Computed values

Zn$_2$Ni$_6$N (P4/mmm) was studied in SevenNet-0 (machine-learned potential), where its lowest ω$_{opt}$(Γ) (< 0 if imaginary) equals 107.5 1/cm.